| compound | symmetry | system | method | E_f (unrelaxed) [eV] | change in total magnetic moment [Bohr magnetons] |
|---|---|---|---|---|---|
| Bi3SbTe6 | R-3m | neutral Te vacancy (V_Te), site 18h at 0.16 0.84 0.55, Te-rich | r2SCAN+rVV10 | 1.86 | 0.0 |